First-principles data

r2SCAN+rVV10 predicts that AgCaLaSeTe2 in Cmcm, no. 63 (absolute temperature 300 K) has a 50% thermal conductivity accumulation frequency of 34 cm^-1 and a 90% thermal conductivity accumulation frequency of 108 cm^-1.

r²SCAN gives InS4ScZn in Imma, no. 74 (absolute temperature 300 K) a 50% thermal conductivity accumulation frequency of 37 cm^-1 and a 90% thermal conductivity accumulation frequency of 113 cm^-1.

r²SCAN predicts that LaBO3 in Pnma (at 600 K) has a 50% thermal conductivity accumulation frequency of 67 cm^-1 and a 90% thermal conductivity accumulation frequency of 245 cm^-1.

r2SCAN+rVV10 gives Ba2S3Zn in Pnma, no. 62 (absolute temperature 300 K) a 50% thermal conductivity accumulation frequency of 38 cm^-1 and a 90% thermal conductivity accumulation frequency of 91 cm^-1.

r²SCAN gives monoclinic ErLiO2 (absolute temperature 300 K) a 50% thermal conductivity accumulation frequency of 55 cm^-1 and a 90% thermal conductivity accumulation frequency of 178 cm^-1.

r²SCAN gives CsMgF3 in Pm-3m (at 300 K) a 50% thermal conductivity accumulation frequency of 67 cm^-1 and a 90% thermal conductivity accumulation frequency of 261 cm^-1.

r2SCAN+U predicts that CrGdO3 in Pnma, no. 62 (absolute temperature 300 K) has a 50% thermal conductivity accumulation frequency of 63 cm^-1 and a 90% thermal conductivity accumulation frequency of 225 cm^-1.

r²SCAN predicts that SrAl2TeO6 in C2/c (at 300 K) has a 50% thermal conductivity accumulation frequency of 57 cm^-1 and a 90% thermal conductivity accumulation frequency of 218 cm^-1.

r2SCAN+U predicts that CoO6TeZn2 in C2/c, no. 15 (absolute temperature 600 K) has a 50% thermal conductivity accumulation frequency of 54 cm^-1 and a 90% thermal conductivity accumulation frequency of 117 cm^-1.

r2SCAN+rVV10 predicts that P2S6V in P1, no. 1 (absolute temperature 600 K) has a 50% thermal conductivity accumulation frequency of 54 cm^-1 and a 90% thermal conductivity accumulation frequency of 107 cm^-1.

r²SCAN gives Al2Be3O18Si6 in P6/mcc, no. 192 (absolute temperature 600 K) a 50% thermal conductivity accumulation frequency of 88 cm^-1 and a 90% thermal conductivity accumulation frequency of 258 cm^-1.

r²SCAN predicts that MoO6Te in R-3, no. 148 (absolute temperature 300 K) has a 50% thermal conductivity accumulation frequency of 95 cm^-1 and a 90% thermal conductivity accumulation frequency of 165 cm^-1.